Calculations on Ga2Al2AsSb3 in P3m1 (-1% biaxial strain in the (11-20) plane) with LDA yield an electronic density of states near the Fermi level (within about 0.2 eV) of 0.032 states/eV per atom, a strain-induced change in total energy of 2.033 meV per atom and an average of the two in-plane principal stresses (tension taken as positive) of -1.240 GPa.

With r²SCAN+D3(BJ)-ATM, we obtain for Zn2SnGe2O8 in No. 12 a me* of 0.27 m_0.

With GGA-PBEsol, we obtain for NbWIrCu in No. 25 a lowest optical-branch frequency at the BZ center (negative for an imaginary mode) of 87.66 cm^-1, a λe-ph of 0.467 and a mean free path of electrons at 300 K of 5.442 nm.

With revTPSS, we obtain for Mo2Ag2Cu in I4mm an electronic density of states near the Fermi level (within about 0.2 eV) of 0.694 states/eV per atom.

With r²SCAN, we obtain for ordered Zr0.25Ti0.75Si in No. 8 an average distance d_avg from Zr to the 7 nearest atoms of 2.691 angstrom and an average distance d_avg from Ti to the 7 nearest atoms of 2.667 angstrom.

With AM05, we obtain for Ta2Ti3Mn in R-3m an atomic volume of 15.5 A^3/atom.

With GGA-PBEsol, we obtain for Cu2AgZn in No. 123 a lowest optical-branch frequency at the BZ center (negative for an imaginary mode) of 114.4 cm^-1.

With HSE, we obtain for Mn2IrGe in P4/mmm an elastic modulus C13 of 118.7 GPa, an elastic modulus C33 of 212.9 GPa, an elastic modulus C44 of 98.07 GPa, a maximum atom-resolved spin moment of 4.080 Bohr magnetons, a νH of 0.290 and a polycrystalline longitudinal sound velocity of 4.591 km/s.

With r²SCAN+rVV10, we obtain for Cu2CrS4 in No. 121 (at 4 GPa) an atomic volume of 17.6 A^3/atom.

With r²SCAN, we obtain for ordered Sc3Al0.5Ga0.5Si2 in No. 12 (+1.6% biaxial strain in the (001) plane, other dimensions held) an electronic density of states near the Fermi level (within about 0.4 eV) of 0.522 states/eV per atom, a strain-induced change in total energy of 7.496 meV per atom and an average of the two in-plane principal stresses (tension taken as positive) of 3.830 GPa.

With GGA-PBEsol, we obtain for PdPt2Sn4 in Cm a bulk elastic modulus of 120 GPa.

With r²SCAN, we obtain for MgCdSe2 in I-42d an atomic volume of 27.5 A^3/atom.